Computed values

[harmonic transition-state theory on RPBE//rev-vdW-DF2] surface reaction hfac(ads) + CH3OH(ads) → Hhfac(ads) + CH3O(ads) on Ir(111), Hhfac: hexafluoroacetylacetone (enol), hfac: hexafluoroacetylacetonate (remark: a lower minimum lies just before the saddle): log10 of the forward rate constant in site⁻¹ s⁻¹ at 200 °C and unit coverages = 9.4, log10 of the forward rate constant in site⁻¹ s⁻¹ at 300 °C and unit coverages = 9.9, log10 of the forward rate constant in site⁻¹ s⁻¹ at 400 °C and unit coverages = 10.3
[DFT-r2SCAN] amorphous In-Ga-Zn oxide (In:Ga:Zn = 5:1:3) (remark: a learned potential made the glass): ε∞ = 4.36, density = 6.31 g/cm³
[HSE06 on r2SCAN geometries] Bi-doped SiGe (F-43m, 6.25% of Ge sites substituted, 1.5×10²¹ cm⁻³), ordered alloy, periodic array of neutral dopants, at the undoped r2SCAN lattice, no spin-orbit coupling (remark: this method missed its lab check): theoretical host band gap change from the same number of free electrons alone (jellium countercharge, no dopant atoms) = -0.057 eV
[PBE0-D3(BJ)] gas-phase reaction Si(NiPr2)(OMe)3 → Si(NHiPr)(OMe)3 + propene (remark: not checked against measurements): 298 K reaction enthalpy = 70.4 kJ/mol, molar reaction entropy Δ_rS_m at 298 K and 1 bar = 198 J/(mol K)
[DFT-HSE06] wz-GaN:Mg,Hf with 16.7% Mg and 16.7% Hf as percentages of all cation sites, stress-free, one quasi-random Ga32Mg8Hf8N48 cell, single domain (remark: not checked against measurements): C11 = 290 GPa, C12 = 129 GPa, C13 = 110 GPa, C33 = 251 GPa, C44 = 82 GPa
[harmonic transition-state theory on rev-vdW-DF2] CH3CH2CH3(ads) → CH3CHCH3(ads) + H(ads) on Al-terminated γ-TiAl(110) (remark: this method missed its lab check on barriers): lg(k_fwd/s⁻¹) at 200 °C = -2.0, lg(k_fwd/s⁻¹) at 300 °C = 0.4, lg(k_fwd/s⁻¹) at 400 °C = 2.1, log10 of the backward rate constant in site⁻¹ s⁻¹ at 300 °C and unit coverages = 2.2, log₁₀ of the surface reaction probability per collision from the gas phase at 300 °C = -12.6
[harmonic transition-state theory on optB88-vdW//rev-vdW-DF2] surface reaction CH3CH2OH(ads) → CH3CH2O(ads) + H(ads) on Cp-covered Ru(0001) (1.9 Cp nm⁻²), 1.59 nm² cell (remark: the same calculation in rev-vdW-DF2 missed its lab check on clean surfaces' barriers; any barrier to entering the layer is left out): decadic logarithm of the reactive sticking coefficient at 300 °C in the absence of blocking by the layer = -0.8
[LAK on r2SCAN geometries] a-Ga-Zn-O (cation ratio Ga:Zn = 5:1), O atom (bonded to 3 Ga; to 4 Ga without the defect; 2.40 Å from the defect) at an O vacancy holding two H (charge +2; as one H on metal and a hydroxyl; the missing O was bonded to 2 Ga and 2 Zn; nearest metals Ga at 1.8 Å, Zn at 2.2 Å, Ga at 2.3 Å, Zn at 2.5 Å and Ga at 3.2 Å) (remark: such values missed their lab check; a learned potential made the glass): ¹⁷O quadrupolar coupling constant C_Q = 5.11 MHz
[RPBE] C at the Σ = 5 (210)[001] symmetric tilt grain boundary in bcc Mo, 1.13 solute atoms per nm² (remark: the same calculation in r2SCAN missed its lab check): segregation energy at the most stable site, relative to the most stable site in bulk Mo (negative = bound) = -2.10 eV
[harmonic transition-state theory on optB88-vdW//rev-vdW-DF2] the reaction H2* → 2 H* on Ni/Si-terminated NiSi(111) precovered with 10.4 Si per nm², 1.16 nm² cell (remark: the same calculation in rev-vdW-DF2 missed its lab check on clean surfaces' barriers): lg(k_fwd/s⁻¹) at 200 °C = 5.8, lg(k_fwd/s⁻¹) at 300 °C = 6.5, lg(k_fwd/s⁻¹) at 400 °C = 7.0, log10 of the backward rate constant in site⁻¹ s⁻¹ at 300 °C and unit coverages = -1.3, log₁₀ of the surface reaction probability per collision from the gas phase at 300 °C = -4.9
[RPBE ΔSCF on r2SCAN+rVV10 geometries] gaseous acetylacetone (enol) (Hacac), C atom (bonded to O and 2 C; C-O 1.31 Å, C-C 1.38 to 1.49 Å), isolated molecule: vacuum-referenced C 1s core-level binding energy calibrated against one experimental peak = 292.64 eV, XPS chemical shift of C 1s vs. C bonded to 4 H in CH4(g) = 1.80 eV
[transition-state theory on r2SCAN+rVV10 with PBEsol's prefactor] single Mo adatom on 1 ML pseudomorphic Ir/Rh(111) (remark: not checked against measurements; the program warned about an electronic state; the slab's magnetism may be an artefact; the added element's arrangement is assumed): surface-diffusion hop rate per path, lowest-barrier direction, 25 °C = 3700 s⁻¹, surface-diffusion hop rate per path, lowest-barrier direction, 100 °C = 240000 s⁻¹, surface-diffusion hop rate per path, lowest-barrier direction, 250 °C = 2.8e+07 s⁻¹, surface-diffusion hop rate per path, lowest-barrier direction, 400 °C = 3.9e+08 s⁻¹
[transition-state theory on r2SCAN+rVV10] bare TiN(100), etch step *Ti + *NH2 + HBr(g) → *Ti-Br + NH3(g) (HBr turning NH2 into NH3; once the site has reacted with 2 HBr), 1.16 nm² cell (remark: not checked against measurements; a barrierless path may exist): common logarithm of k in s⁻¹ from the starting state of the path, 25 °C = 4.3, common logarithm of k in s⁻¹ from the starting state of the path, 250 °C = 8.0, common logarithm of k in s⁻¹ from the starting state of the path, 600 °C = 10.0
[RPBE] rock-salt ZrN(001) / bcc Mo(110) junction, listed from the bottom up, matched at 4:6 surface cells, strained by up to 1.5%, each crystal's close-packed rows turned from the last one's by 11° (remark: the same calculation in r2SCAN missed its lab check; an idealized interface): work of adhesion per unit area for molybdenum atop ZrN = 1.83 J/m2
[DFT-r2SCAN] HfSiO4 [No. 141], Ti_Hf: net atomic charge of Ti from Bader analysis, defect charge state 0 = 2.42 e, net atomic charge of Ti from Bader analysis, defect charge state -1 = 2.11 e, net atomic charge of Ti from Bader analysis, defect charge state -2 = 1.66 e
[LDA on r2SCAN+rVV10 geometries] short-circuited thin-film capacitor of (001)-oriented P4mm BaTiO3 contacted by the SrO planes of two SrRuO3(001) electrodes, 17 cation planes thick, ending in TiO2, at -2.2% biaxial strain, cubic perovskite SrRuO3 strained to fit the film, abrupt single-domain model (remark: the same calculation in r2SCAN+rVV10 missed its lab check; sensitive to spin; a band edge is near the Fermi level in r2SCAN+rVV10, so carriers may spill into the film; includes any change in the interface's bonding): change in the interfacial barrier EC − EF on ferroelectric switching (P away from minus toward the electrode) = 1.13 eV